First-principles data

monoclinic ZrO2 (P21/c, no. 14), Ge_Zr, net magnetization 1 μB (q = +1), 0 μB (q = 0); r²SCAN; configuration-coordinate difference ΔQ between the q = +1 and q = 0 equilibrium geometries: 1.94 amu^½ Å; largest atom displacement on changing charge state, +1/0: 0.15 Å
interstitial fluorine in amorphous indium gallium oxide (In:Ga = 3:1), fluoride site at q = -1, bond lengths F–Ga 2.05 and 2.07 Å, F–In 2.19 Å, EF at the CBM, relative to ½F2; DD-PBE0 (remark: a learned potential made the glass; not checked against measurements; one site in one model); energy of formation for charge state -1: -2.73 eV
freestanding (101)-oriented HfO2 thin film 8 cation layers thick, cut from the ferroelectric orthorhombic Pca2_1 phase, polar along c, each face carrying 5 H2O per 36 Å² surface cell; r²SCAN+rVV10 (remark: this method missed its lab check; includes the effect of the field from its faces' net charge; it may have no barrier to the lower form; only metastable); adsorption energy per H2O relative to the bare film (negative if favorable): -1.336 eV
gaseous tris(ethylcyclopentadienyl)yttrium (Y(EtCp)3), C atom (bonded to 2 H and 2 C; one of 3 alike), one molecule in free space; RPBE ΔSCF on r²SCAN+rVV10 geometries (remark: its lab check passed, but lacked some of these elements); C 1s core-electron binding energy (CEBE) relative to vacuum after calibration to a single measured line: 290.41 eV; EB(C 1s) − EB(C 1s of C bonded to 4 H in gas-phase CH4): -0.43 eV
a-In–Ga–Zn–O with cation ratio In:Ga:Zn = 3:1:1, In atom (with a share of the trapped electrons; neighbours O at 2.06, 2.24 and 2.25 Å; nearest metal In at 2.89 Å; 4.09 Å from the defect) at interstitial H (charge -1; as a hydroxyl; nearest metals Zn at 2.3 Å, Zn at 2.5 Å, In at 2.5 Å, In at 2.8 Å and Ga at 3.0 Å); r²SCAN ΔSCF (remark: not checked against measurements; a learned potential made the glass; metals trap two of the electrons, and in HSE06 such forms are almost never as stable as charge +1; includes a lasting rearrangement of the glass; without the cell's charged background, about 0.2 eV higher per unit of positive charge); In 3d core-level binding energy shift relative to the In average in the defect-free film: -0.52 eV
bare Mo(110) surface, reaction MoO2Cl2 → MoO2Cl* + Cl* at a full inhibitor layer of butyl(dimethylamino)dimethylsilane (bound by SiMe2(nBu)(NMe2) → SiC8H20N* + ½ H2; 2.0 per nm²), less one molecule per cell,, A = 1.54 nm², P = 10 Pa; transition-state theory on optB88-vdW//r²SCAN+rVV10 (remark: not checked against measurements; an upper limit; with estimated vibrations); log10 γ (γ = reaction probability per collision) at 400 °C: 0.0
a-TiO2(101) (a = anatase), initially bare, with 2.6 O per nm² each replaced by 2 F, removal of one surface atom as TiF4(g), 1.16 nm² surface cell; HSE06//r²SCAN+rVV10 (remark: not checked against measurements; an upper bound); removal energy at the easiest site found, with any ligands taken from the surface: 2.78 eV
HfI4 adsorbed on the α-cristobalite SiO2 (101) surface with 2.4 OSiMe3 nm⁻² and 2.4 OH nm⁻², 0.61 intact molecules per nm²; r²SCAN+rVV10 (remark: distant slab atoms move, so it may depend on the cell's size; one of several forms of this termination); distortion energy of the surface on adsorption: 0.04 eV; adsorbate deformation energy: 0.01 eV; interaction energy of the deformed adsorbate and surface: -0.60 eV; nonlocal vdW term of the adsorption energy: -0.50 eV; ΔZPVE upon adsorption: 0.01 eV; highest harmonic ν̃ of the adsorbate: 219 1/cm
gaseous ZnH2, name: zinc dihydride; PBE0-D3(BJ)//ωB97X-D3(BJ) (remark: not checked against measurements); vertical ionisation energy (VIE): 10.65 eV; adiabatic ionization energy: 10.42 eV
the reaction Ta(N(CH3)2)(NH2)* + H* → Ta(NH2)* + HN(CH3)2* on N-terminated ε-TaN(10-11); rev-vdW-DF2 (remark: this method missed its lab check); E_act vs. separately adsorbed reactants: 2.30 eV
N-doped ferromagnetic Ni(111) (one Ni site substituted, 2.0 Å below the surface), nitrogen relaxes away from the ideal site; BEEF-vdW on rescaled rev-vdW-DF2 geometries (remark: the same calculation in rev-vdW-DF2 missed its lab check on pure metals); incorporation energy of N in place of Ni (N supplied by gaseous NH3 minus 3/2 H2, removed atom added to the ferromagnetic Ni crystal): 2.41 eV; ΔE_seg (this site minus the equivalent site at 4.0 Å depth): -0.46 eV
amorphous Al2O3 with 7.2 OH/nm², reaction O-H* + Ru(EtCp)2 → O-Ru(EtCp)* + EtCpH (Ru(EtCp)2 = bis(ethylcyclopentadienyl)ruthenium) at a full inhibitor layer of bis(dimethylamino)dimethylsilane (bound by SiMe2(NMe2)2 + H* → SiC4H12N* + C2H7N; 1.8 per nm²), A = 1.11 nm², P = 10 Pa; transition-state theory on ωB97M-V//r²SCAN+rVV10 (remark: not checked against measurements; one patch of a glass that a learned potential made; the slab has a lower form; with estimated vibrations); Arrhenius parameter Ea for the rate constant from the adsorbed state at 250 °C: 3.67 eV; log10 k_fwd (k_fwd in s⁻¹, adsorbed reactant) at 250 °C: -23.5; log10 of the backward rate constant (s⁻¹) at 250 °C: 9.5; log10 γ (γ = reaction probability per collision) at 250 °C: -35.0